Simulation summary

unsupported (110) nanosheet comprising 3 cationic layers of orthorhombic Pca21-HfO$_2$, polar axis c, bare / one-shot HSE06 on r2SCAN+rVV10 orbitals and geometries (remark: this method missed its lab check; it may have no barrier to the lower form; only metastable; the k-mesh can miss a band edge) / ionization energy from the bulk VBM averaged over both surfaces 6.70 eV